{"compound": "FeNi2AuN", "space_group": "P4/mmm, no. 123", "method": "r2SCAN meta-GGA", "logarithmic volume derivative of the magnetic moment": 0.53, "inverse volume compressibility [GPa]": 208}